Mg2TaPd9 (P4/mmm, no. 123), V(Pd) (q = 0) (site 3 of 4), 24-atom cell, chemical potentials of the pure elements by r2SCAN-L (remark: doubtful: it includes the strain energy of another functional's geometry) -> energy of formation 1.38 eV
Sc5MoN6 (C2/m, no. 12) by r2SCAN+SOC (remark: doubtful: it includes the strain energy of another functional's geometry) -> formation energy from the elements -1.90 eV per atom
NbW2B6 (R-3m, no. 166) by r²SCAN -> formation energy from the elements -0.30 eV per atom
Ag6Cu(11-20) slab (R-3, no. 148), film thickness 3.7 Å by GGA-PBEsol -> density of states within about 0.2 eV of the Fermi energy 0.297 states/eV per atom
RuNiSi, (001) thin film, thickness ≈ 10 Å, indices referred to the ordered cell, Co substituted for the outermost Ni by HISS -> magnetic moment per atom 0.60 μ_B/atom
Al2PSb(11-20) slab (R3m, no. 160), film thickness 10.3 Å by LDA (remark: doubtful: it includes the strain energy of another functional's geometry) -> γ_surf 0.69 J/m2
ZrSnTe4 (Imma), neutral Sn vacancy, 24-atom cell by r²SCAN -> average outward relaxation of the first-neighbor shell around the defect -0.034 Å, displacement d_max of the most displaced host atom 0.948 Å
Zr6NiGa2 (P-62m), neutral Ga interstitial, 27-atom cell by r2SCAN+rVV10 -> density of states within about 0.4 eV of the Fermi energy 0.881 states/eV per atom
NaBa3BiO6 (R-3c, no. 167), N(O), 1-in-24 replacement by GGA-PBEsol -> energy of substitution 5.11 eV
YAl6 (P4/nbm), Sr substituting for Y, 1 in 4 by MACE-MPA-0 (machine-learned potential) -> energy of substitution 0.92 eV
Pd2AgGa(110) slab (P4/mmm, no. 123), film thickness 8.2 Å by mBEEF (remark: doubtful) -> density of states within about 0.2 eV of the Fermi energy 0.306 states/eV per atom
LuLi3Ag2 (C2/m, no. 12) by PET-OMAD-S (machine-learned potential) (remark: doubtful: the cell and its end members may not have kept one structure) -> alloy formation enthalpy from the C2/m parent compounds LuAg5 and LuLi5 -154.2 meV per atom
NaMg2InSe4 (I-42m), (100) surface, 6.2 Å film by r2SCAN+D3(BJ) -> γ_surf 0.72 J/m2
Y3PdAg2 (P4/mmm), Ni substituting for Pd, 1 in 4 by r2SCAN+rVV10 -> energy of substitution 1.20 eV
CoGa3(100) slab (P42/mnm, no. 136), film thickness 12.4 Å by MS2 -> density of states within about 0.2 eV of the Fermi energy 0.509 states/eV per atom
LaTaN2O (Pbcm), (010) surface, 5.6 Å film by HSE06 -> ionization energy 5.02 eV
Au7In6Sn2 (R3, no. 146), Ge(In) (11-fold site), 1-in-12 replacement by GGA-PBEsol -> energy of substitution 0.26 eV
KBaMo6Te6 (P-6, no. 174) by r²SCAN -> bulk modulus B0 41 GPa
HfZrMn2Rh2Ge2 (P-4m2, no. 115) by SevenNet-l3i5 (machine-learned potential) -> average volume per atom 14.9 Å^3/atom
ScS (P63/mmc), Ti substituting for Sc, 1 in 18 by GGA-PBEsol -> density of states within about 0.4 eV of the Fermi energy 0.607 states/eV per atom, spin polarization near the Fermi level 0.29 %, total magnetization of the cell 0.632 Bohr magnetons, maximum atom-resolved spin moment 0.420 Bohr magnetons
CdHgZn2S4 (I-4, no. 82) by GGA-PBEsol (remark: doubtful) -> ⟨ε∞⟩ 7.173, long-wavelength refractive index n∞ averaged over polarisation directions 2.678
AlBSb2 (I-42d) by LAK (remark: doubtful: it includes the strain energy of another functional's geometry) -> formation energy from the elements 0.33 eV per atom
Sc4FeAl3(110) slab (P4/mmm, no. 123), film thickness 9.1 Å by r²SCAN (remark: doubtful: it includes the strain energy of another functional's geometry) -> γ_surf 1.48 J/m2
Ta2W5 (C2/m, no. 12) by r²SCAN -> density of states within about 0.4 eV of the Fermi energy 0.408 states/eV per atom